Computed values

Calculations on interstitial chromium (Cr(i)) in alpha-beryllia with DFT-r2SCAN (remark: the guest may have taken a host atom's site; this charge state isn't settled; may be far off, from a poor partition) yield a Bader charge of the Cr atom in charge state -1 of -0.38 e.